First-principles data

With r2SCAN on HSE06 geometries, we obtain for a substitutional Y atom in Si-I (charge 0, spin 1/2, about C1 symmetry, nucleus: Si with 4 Si at 2.32 to 2.37 Å, 2.32 Å from the atom with the most spin) (remark: sensitive to the k-mesh; the isotropic part lacks core polarization) a ²⁹Si Fermi contact term of -40.1 MHz and an A_dip(²⁹Si) (A∥ = A_iso + 2A_dip) of -2.62 MHz.